DFT results

Task: estimate the DFT (LDA) result for the neutral Pt vacancy in cubic BaPPt (P213) (24-atom supercell, referenced to the pure elements).
Answer: defect formation energy 2.1 eV

Q: What does DFT-PBE give for the monoclinic In2Sn (010) surface (C2/m) (5.0 Å thin film)?
A: The calculated band gap is 0.0 eV.

Task: estimate the DFT (LDA) result for orthorhombic Al2AsGa2P3 (Amm2).
Answer: excess enthalpy over a mechanical mixture of Amm2 Ga4P3As and Amm2 Al4P3As 3.020 meV atom⁻¹

Task: estimate the rev-vdW-DF2 result for a sheet of 3R-NbS2 (R3m) (1 layer) (remark: doubtful: it includes the strain energy of another functional's geometry).
Answer: enthalpy of formation -1.1 eV atom⁻¹

Task: estimate the DFT (r2SCAN) result for the Ru (0001) surface (4.3 Å thin film).
Answer: electronic DOS in a window of about ±0.2 eV centered on the Fermi energy 1.258 states/eV per atom

Q: What does DFT-PBE give for orthorhombic Al2Ti (Cmcm)?
A: The electronic DOS in a window of about ±0.2 eV centered on the Fermi energy is 0.710 states/eV per atom.

Q: What does DFT-PBE give for a Cu atom occupying an Ir lattice site in cubic Ir2La (Fd-3m) (6.25% Cu substitution)?
A: The cell parameter a is 7.728 angstrom, the average bond length at the dopant site (6 nearest neighbors) is 2.714 angstrom and the volumetric strain based on volume per atom is -0.422 %.

Q: What does DFT (LDA) give for the (001) surface of CrB-type CaSi (Cmcm) (7.7 Å film) (remark: doubtful: it includes the strain energy of another functional's geometry)?
A: The surface formation energy is 1.1 J m⁻².